Simulation summary

DFT-PBE predicts that B2 Co3 Sc1 (P6/mmm) has an average DOS within approximately ±0.4 eV of the Fermi level of 0.582 states/eV per atom.
DFT (LDA) gives C5 Ge1 Si4 Sn2 (Cm) an average DOS within approximately ±0.4 eV of the Fermi level of 0.096 states/eV per atom.
DFT (LDA) gives indium at the cobalt position (In_Co) in C2 Co1 Fe1 O6 (R-3) (1 in 4) (remark: doubtful) an average DOS within approximately ±0.4 eV of the Fermi level of 0.629 states/eV per atom and a spin polarization around the Fermi energy of -95.66 %.
DFT-PBEsol predicts that Ag6 As1 O8 Sb1 (P23) has an average DOS within approximately ±0.4 eV of the Fermi level of 0.372 states/eV per atom and an E_mix (ref. Ag3AsO4 and Ag3SbO4, both P-43n) of 4.899 meV/atom.
DFT-PBE gives silicon at the carbon position (Si_C) (site 3 of 3) in C3 N3 Nb4 Ta2 (P3m1) (11.1% Si) an average DOS within approximately ±0.4 eV of the Fermi level of 0.382 states/eV per atom.
rev-vdW-DF2 gives antimony at the sulfur position (Sb_S) in Fe1 S1 (P4/nmm) (6.25% Sb) an average DOS within approximately ±0.4 eV of the Fermi level of 0.667 states/eV per atom.
RPBE predicts that Ni2GeSi (Pmm2) has an average DOS within approximately ±0.4 eV of the Fermi level of 0.314 states/eV per atom.
DFT-r2SCAN gives Nb substituting for Zr (next to 3 C and 3 N) in ScZr2CN2 (P3m1) (25% Nb) an average DOS within approximately ±0.4 eV of the Fermi level of 0.232 states/eV per atom.
PBE+D3(BJ) predicts that ordered SnS1.25Te0.75 (Pm) has an average DOS within approximately ±0.4 eV of the Fermi level of 0.305 states/eV per atom.
DFT-r2SCAN predicts that neutral antisite gold on the lithium sublattice (Au_Li) in Au1 Cd1 Li2 (Fm-3m) (32-atom cell) has an average DOS within approximately ±0.4 eV of the Fermi level of 0.268 states/eV per atom.
RPBE gives a nanosheet of O4 Ti1 V1 (remark: doubtful) an average DOS within approximately ±0.4 eV of the Fermi level of 0.481 states/eV per atom and a spin polarization around the Fermi energy of 99.16 %.
DFT-r2SCAN gives ordered Ta0.8Nb0.2N (Amm2) an average DOS within approximately ±0.4 eV of the Fermi level of 0.050 states/eV per atom.
DFT-PBE gives potassium at the barium position (K_Ba) in ordered Ba0.5Sr0.5PtAs (P-3m1) (1 in 4) (remark: doubtful) an average DOS within approximately ±0.4 eV of the Fermi level of 0.522 states/eV per atom.
DFT-PBE predicts that Ni1 S1 Se1 (P2_1/c) has an average DOS within approximately ±0.4 eV of the Fermi level of 0.715 states/eV per atom.
DFT-PBE predicts that chromium at the iron position (Cr_Fe) (next to 4 Fe and 8 Ni) in Fe3 Mn1 Ni4 (I4/mmm) (8.33% Cr) (remark: doubtful) has an average DOS within approximately ±0.4 eV of the Fermi level of 0.960 states/eV per atom, a spin polarization around the Fermi energy of -20.76 %, a total spin moment per cell of 45.53 Bohr magnetons and a largest atomic spin magnetic moment of 2.873 Bohr magnetons.
DFT-r2SCAN predicts that Al10 Nb1 W1 (P312) (remark: doubtful) has an average DOS within approximately ±0.4 eV of the Fermi level of 0.265 states/eV per atom.